Calculated properties

Cs2O2 in Immm | G0W0 with the Bethe-Salpeter equation (from r2SCAN) | calculated optical gap by G0W0 and the Bethe-Salpeter equation 3.11 eV | energy of the lowest direct exciton by G0W0 and the Bethe-Salpeter equation 3.16 eV | calculated binding energy of the exciton that the optical gap counts 0.82 eV
KZn2PS in I4mm | G0W0 with the Bethe-Salpeter equation (from r2SCAN) (remark: estimated for the indirect exciton, with the direct one at 3.00 eV) | calculated optical gap by G0W0 and the Bethe-Salpeter equation 2.93 eV
RhVO4 in Pnc2 | G0W0 with the Bethe-Salpeter equation (from r2SCAN) (remark: estimated for the indirect exciton, with the direct one at 0.90 eV) | calculated optical gap by G0W0 and the Bethe-Salpeter equation 0.55 eV
ordered Ga0.5Al0.5PO4 in C2 | G0W0 with the Bethe-Salpeter equation (from r2SCAN) | calculated optical gap by G0W0 and the Bethe-Salpeter equation 7.68 eV | energy of the lowest direct exciton by G0W0 and the Bethe-Salpeter equation 7.68 eV | calculated binding energy of the exciton that the optical gap counts 1.26 eV
spodiosite-type Ca2(AsO4)Cl | G0W0 with the Bethe-Salpeter equation (from r2SCAN) | calculated optical gap by G0W0 and the Bethe-Salpeter equation 6.84 eV | energy of the lowest direct exciton by G0W0 and the Bethe-Salpeter equation 6.86 eV | calculated binding energy of the exciton that the optical gap counts 0.62 eV
ordered NaTa0.5Nb0.5O3 in R3 | G0W0 with the Bethe-Salpeter equation (from r2SCAN) | calculated optical gap by G0W0 and the Bethe-Salpeter equation 4.97 eV | energy of the lowest direct exciton by G0W0 and the Bethe-Salpeter equation 4.97 eV | calculated binding energy of the exciton that the optical gap counts 1.60 eV
Cs3Er2Sb3 in Cmcm | G0W0 with the Bethe-Salpeter equation (from r2SCAN) (remark: 4f levels left out) | calculated optical gap by G0W0 and the Bethe-Salpeter equation 1.30 eV | energy of the lowest direct exciton by G0W0 and the Bethe-Salpeter equation 1.35 eV | calculated binding energy of the exciton that the optical gap counts 0.21 eV
Sr2H3Br in P-3m1 | G0W0 with the Wannier-Mott model (from r2SCAN) (remark: with the Wannier-Mott model standing in for that equation) | calculated optical gap by G0W0 and the Bethe-Salpeter equation 3.88 eV